compound & system & method & remark & result \\
\hline
H-free amorphous silicon oxycarbide with 9 at.% C (Si42C10O64 model) & reaction Si-O + HBr → Si-Br + H-O of one molecule with one Si-O bond, at one 1.68 Å bond picked for a low transition state, with the attacked Si bonded to 3 O and 1 C, and the leaving O to 2 Si at an angle of 125° to the bond & transition-state theory on r²SCAN+rVV10 & not checked against measurements; the glass is a bond-switching model; no tunnelling or back reaction & base-10 logarithm of the ZPE-inclusive rate prefactor in s⁻¹ at 900 °C 11.4 \\
amorphous GeS2 & reaction S-S + HBr → S-Br + H-S of one molecule with one S-S bond, at one 2.06 Å bond picked as typical, with the attacked S bonded to 1 S and 1 Ge, and the leaving S to 1 S and 1 Ge at an angle of 94° to the bond & transition-state theory on r²SCAN+rVV10 & not checked against measurements; a learned potential made the glass; no tunnelling or back reaction & base-10 logarithm of the ZPE-inclusive rate prefactor in s⁻¹ at 25 °C 11.6; log₁₀ k (k in s⁻¹, from the reactant complex, 400 °C) -0.3; common logarithm of the rate per bond in s⁻¹ at sorption equilibrium with 1 bar of gas at 400 °C -4.4; base-10 logarithm of the ZPE-inclusive rate prefactor in s⁻¹ at 400 °C 11.9; log₁₀ k (k in s⁻¹, from the reactant complex, 900 °C) 4.9; common logarithm of the rate per bond in s⁻¹ at sorption equilibrium with 1 bar of gas at 900 °C 0.0 \\
Si32C16O48H32 model of organosilicate glass (SiCOH) in which one bridge in four is CH2 & reaction Si-O + CH3OH → Si-OCH3 + H-O of one molecule with one Si-O bond, at one 1.62 Å bond picked as typical, with the attacked Si bonded to 4 O, and the leaving O to 2 Si at an angle of 128° to the bond & transition-state theory on r²SCAN+rVV10 & not checked against measurements; the glass is a bond-switching model; rough, as the saddle's unstable mode wasn't resolved; no tunnelling or back reaction & base-10 logarithm of the ZPE-inclusive rate prefactor in s⁻¹ at 900 °C 11.0 \\
porous organosilica glass (SiCOH) with Me/Si = 2/3 (simulation cell: Si27C18O45H54) & reaction Si-CH3 + HBr → Si-Br + CH4 of one molecule with one Si-CH3 bond, at one 1.84 Å bond picked as typical, with the attacked Si bonded to 3 O and 1 C, and the leaving C to 3 H and 1 Si at angles of 110°, 111° and 112° to the bond & transition-state theory on r²SCAN+rVV10 & not checked against measurements; the glass is a bond-switching model; no tunnelling or back reaction & base-10 logarithm of the ZPE-inclusive rate prefactor in s⁻¹ at 900 °C 12.3 \\
SiBCN (amorphous, 8 at% H, model formula Si28B24N54C8H10) & reaction B-C + CH3OH → B-OCH3 + H-C of one molecule with one B-C bond, at one 1.55 Å bond picked as typical, with the attacked B bonded to 2 N and 1 C, and the leaving C to 2 B and 2 Si at angles of 99°, 111° and 118° to the bond & transition-state theory on r²SCAN+rVV10 & not checked against measurements; the glass is a bond-switching model; no tunnelling or back reaction & base-10 logarithm of the ZPE-inclusive rate prefactor in s⁻¹ at 25 °C 14.1; base-10 logarithm of the ZPE-inclusive rate prefactor in s⁻¹ at 400 °C 12.9; base-10 logarithm of the ZPE-inclusive rate prefactor in s⁻¹ at 900 °C 12.6 \\
organosilicate glass (SiCOH) with one methyl group to three Si (modelled as Si30C10O55H30) & reaction Si-O + H2S → Si-SH + H-O of one molecule with one Si-O bond, at one 1.63 Å bond picked for a low product, with the attacked Si bonded to 3 O and 1 C, and the leaving O to 2 Si at an angle of 151° to the bond & transition-state theory on r²SCAN+rVV10 & not checked against measurements; the glass is a bond-switching model; no tunnelling or back reaction & base-10 logarithm of the ZPE-inclusive rate prefactor in s⁻¹ at 25 °C 13.4; log₁₀ k (k in s⁻¹, from the reactant complex, 400 °C) 0.7; common logarithm of the rate per bond in s⁻¹ at sorption equilibrium with 1 bar of gas at 400 °C -7.6; base-10 logarithm of the ZPE-inclusive rate prefactor in s⁻¹ at 400 °C 12.7; log₁₀ k (k in s⁻¹, from the reactant complex, 900 °C) 5.6; common logarithm of the rate per bond in s⁻¹ at sorption equilibrium with 1 bar of gas at 900 °C -2.0 \\
a-SiC:H (42 at.% H, Si40C44H60) & reaction Si-C + HCl → Si-Cl + H-C of one molecule with one Si-C bond, at one 1.89 Å bond picked for a low product, with the attacked Si bonded to 4 C, and the leaving C to 1 H and 3 Si at angles of 84°, 113° and 116° to the bond & transition-state theory on r²SCAN+rVV10 & not checked against measurements; the glass is a bond-switching model; no tunnelling or back reaction & base-10 logarithm of the ZPE-inclusive rate prefactor in s⁻¹ at 900 °C 13.2 \\
amorphous SiOₓ with x = 1.5 (modelled as Si44O66) & reaction Si-O + NH3 → Si-NH2 + H-O of one molecule with one Si-O bond, at one 1.63 Å bond picked for a low transition state, with the attacked Si bonded to 3 O and 1 Si, and the leaving O to 2 Si at an angle of 157° to the bond & transition-state theory on r²SCAN+rVV10 & not checked against measurements; the glass is a bond-switching model; the highest of 2 saddles; a higher saddle may lie on the way; no tunnelling or back reaction & base-10 logarithm of the ZPE-inclusive rate prefactor in s⁻¹ at 900 °C 11.6 \\
amorphous As2Se3 network & reaction As-Se + H2 → As-H + H-Se of one molecule with one As-Se bond, at one 2.52 Å bond picked for a low product, with the attacked As bonded to 3 Se, and the leaving Se to 2 As at an angle of 87° to the bond & transition-state theory on r²SCAN+rVV10 & not checked against measurements; a learned potential made the glass; no tunnelling or back reaction & base-10 logarithm of the ZPE-inclusive rate prefactor in s⁻¹ at 900 °C 11.8 \\